Simulation summary

* amorphous InGaZnO₄ (a-InGaZnO₄), O atom (bonded to 2 Ga and 1 Zn; 3.30 Å from the defect) at an O vacancy holding one H (charge +1; as H on metal; the missing O was bonded to 1 In and 2 Zn; nearest metals Zn at 2.0 Å, In at 2.1 Å, Zn at 2.3 Å, Ga at 2.8 Å and Ga at 3.0 Å): HSE06 on r2SCAN geometries (remark: such values missed their lab check; a learned potential made the glass) quadrupole coupling C_Q of ¹⁷O 6.30 MHz